First-principles data

[RPBE//r²SCAN+rVV10] amorphous Al2O3 with 7.2 F/nm², reaction Al* + F* + Ga(NMe2)3(g) → Al(NMe2)* + GaF(NMe2)2(g) at a top Al atom (originally bonded to 2 O and 2 F), 1.11 nm² cell (remark: not checked against measurements; one patch of a glass that a learned potential made; the surface is metastable, as it has a lower form): reaction energy of the ligand's uptake = 0.38 eV
[ωB97M-V//r²SCAN+rVV10] amorphous HfO2 with 6.7 F/nm², reaction HfBr3* + F* + HBr(g) → HfBr4* + HF(g) at a top Hf atom (originally bonded to 5 F and 1 O), 1.19 nm² cell (remark: not checked against measurements; a state may be metastable; one patch of a glass that a learned potential made; the surface is metastable, as it has a lower form): reaction energy of the ligand's uptake = 0.21 eV
[rev-vdW-DF2//r²SCAN+rVV10] amorphous AlF3, reaction AlCl2* + F* + SiCl4(g) → AlCl3* + SiFCl3(g) at a top Al atom (originally bonded to 5 F), 1.39 nm² cell (remark: not checked against measurements; a state may be metastable; one site of one small amorphous model): reaction energy of the ligand's uptake = 0.38 eV
[rev-vdW-DF2//r²SCAN+rVV10] NiCl2(10-14) with one added NiCl2 unit, reaction Ni(CO)* + CO(g) → Ni(CO)2* at the added Ni atom (originally bonded to 4 Cl), 1.44 nm² cell (remark: not checked against measurements; another spin state is close in energy; its electronic state is in doubt): reaction energy of the ligand's uptake = -1.23 eV
[rev-vdW-DF2//r²SCAN+rVV10] (-111) surface of β-ZrF4, reaction Zr(acac)3* + F* + Hacac(g) → Zr(acac)4* + HF(g) at a top Zr atom (originally bonded to 6 F), 1.80 nm² cell (remark: not checked against measurements; a state may be metastable): reaction energy of the ligand's uptake = 0.63 eV
[RPBE//r²SCAN+rVV10] fluorinated hexagonal wurtzite (P6_3mc) ZnO(10-10) with 11.9 F/nm², reaction Zn* + F* + H2O(g) → Zn(OH)* + HF(g) at a top Zn atom (originally bonded to 4 F and 1 O), 1.34 nm² cell (remark: not checked against measurements; the surface is metastable, as it has a lower form): reaction energy of the ligand's uptake = 0.08 eV
[r²SCAN+rVV10] F-covered monoclinic HfO2(-111), 18.3 F atoms/nm², reaction Hf(NMe2)* + F* + Ga(NMe2)3(g) → Hf(NMe2)2* + GaF(NMe2)2(g) at a top Hf atom (originally bonded to already come out onto the surface, 6.3 Å from its site, and has 6 F), in a rebuilt form of the surface, 1.31 nm² cell (remark: not checked against measurements; the surface has many rebuilt forms, and lower ones may exist; the surface is metastable, as it has a lower form): reaction energy of the ligand's uptake = 0.40 eV
[rev-vdW-DF2//r²SCAN+rVV10] anatase TiO2(101) after fluorination to 10.3 F nm⁻², reaction Ti(hfac)3* + F* + Hhfac(g) → Ti(hfac)4* + HF(g) at a top Ti atom (originally bonded to 4 O and 2 F), 1.16 nm² cell (remark: not checked against measurements; a state may be metastable; crowded by its periodic images): reaction energy of the ligand's uptake = 0.80 eV
[ωB97M-V//r²SCAN+rVV10] fluorinated β-Ga2O3(010) with 11.6×10¹⁴ F/cm², reaction Ga* + N2H4(g) → Ga(N2H4)* at a top Ga atom (originally bonded to 3 F and 2 O), 1.37 nm² cell (remark: not checked against measurements; the surface is metastable, as it has a lower form): reaction energy of the ligand's uptake = -2.19 eV
[rev-vdW-DF2//r²SCAN+rVV10] CoCl2(10-14) with one added CoCl2 unit, reaction Co* + CO(g) → Co(CO)* at the added Co atom (originally bonded to 4 Cl), 1.49 nm² cell (remark: not checked against measurements): reaction energy of the ligand's uptake = -1.37 eV
[r²SCAN+rVV10] amorphous SiO2 with 4.1 F/nm², reaction Si* + F* + HCl(g) → SiCl* + HF(g) at a top Si atom (originally bonded to 3 O and 1 F), 1.45 nm² cell (remark: not checked against measurements; one patch of a glass that a learned potential made): reaction energy of the ligand's uptake = 0.58 eV
[rev-vdW-DF2//r²SCAN+rVV10] HfF4(100) with one added HfF4 unit, reaction Hf* + F* + HBr(g) → HfBr* + HF(g) at the added Hf atom (originally bonded to 6 F), 1.52 nm² cell (remark: not checked against measurements): reaction energy of the ligand's uptake = 0.30 eV
[HSE06-D3(BJ)//r²SCAN+rVV10] bare (111) facet of bixbyite-structured In2O3, reaction In(CH3COO)2* + CH3COOH(g) → In(CH3COO)3* + H* (on O) at a top In atom (originally bonded to 5 O), 1.78 nm² cell (remark: not checked against measurements; a state may be metastable): reaction energy of the ligand's uptake = -1.61 eV